Computed values

## ordered BCl0.5Br2.5 [Pm]
HSE06+BSE results
lowest direct exciton binding energy: 2.904 eV
lowest bright exciton energy: 3.650 eV